Calculations on Pt6TaTi in P4/mmm with r2SCAN with spin–orbit coupling yield a m_orb(Ti) for M ∥ [110] of 0.026 μB and a m_orb(Ta) for M ∥ [110] of -0.042 μB. With r2SCAN, we obtain for Pb2Hg2Rb3Cs in Pm an electric field gradient Vzz at Hg of -54.6 ×10²¹ V/m² and an EFG asymmetry (Hg) of 0.36. With r2SCAN+rVV10, we obtain for C24H26Br2Si2 in P-1 a ⟨q_Bader⟩(H) of 0.02 e. Calculations on Pd3K2Se4 in Fddd with r2SCAN+rVV10 yield a u_rms of K along c at 298 K of 0.152 angstrom and a u_rms of Pd along c at 298 K of 0.125 angstrom. With r2SCAN with HSE06 band edges, we obtain for a film of Er3Si5 on AlGaAs2(110) (remark: this method failed a lab check: a barrier's change between two contacts on one III–V crystal; this method failed a lab check: a barrier's change between two nitrides or other such compounds on Si or Ge; 4f levels left out) an electron Schottky barrier of 1.26 eV and a hole Schottky barrier of 0.48 eV. Calculations on holes in Y2Mo3O12 in Pba2 with HSE06 (remark: The holes are so heavy that they may hop rather than move in bands, which the calculation assumes) yield a highest power factor normalised by the relaxation time at 300 K of 2.4 ×10¹⁰ W/(m K² s) and a highest power factor normalised by the relaxation time at 600 K of 3.2 ×10¹⁰ W/(m K² s). With DD-RSH-CAM, we obtain for the S vacancy (VS) in CuBi2KS4 in Cmc2_1 (site at 0 0.43 0.01, multiplicity 4, Wyckoff letter a) (remark: further charges may be stable) a (0/+2) transition level above the valence band of 1.20 eV and a (0/+2) transition level below the conduction band of 0.44 eV. Calculations on SnAuV4C2 in P-6m2 with r2SCAN yield an electric field gradient Vzz at C of 0.11 ×10²¹ V/m² and an EFG asymmetry (C) of 0.31. Calculations on Rh2MoO6 in P42/mnm with r2SCAN with spin–orbit coupling (remark: The undoped crystal's own electrons and holes change the coefficient by 10 μV/K or more up to 10²¹ per cm³ at 300 K, up to 10²¹ at 600 K and up to 10²¹ at 900 K, and the second set's often at heavier doping and lower temperature too. Those values, of which some even have their sign reversed, hang on the overlap, and on giving electrons and holes the same relaxation time. r2SCAN can close a real gap. HSE06 gives these bands a gap of 0.63 eV) yield an intrinsic Seebeck coefficient at 600 K of -7 uV/K. With r2SCAN with spin–orbit coupling, we obtain for ZrNbMn2 in I4/mmm a MAE per unit volume of -0.26 MJ/m³ and an E_MCA of -0.056 meV per magnetic atom. Calculations on BaCo2N2 in I4/mcm with r2SCAN with spin–orbit coupling yield a MAE per unit volume of 0.062 MJ/m³ and an E_MCA of 0.016 meV per magnetic atom. With r2SCAN with spin–orbit coupling, we obtain for FePt9Sn2 in P4/mmm a MAE per unit volume of 0.24 MJ/m³ and an E_MCA of 0.29 meV per magnetic atom.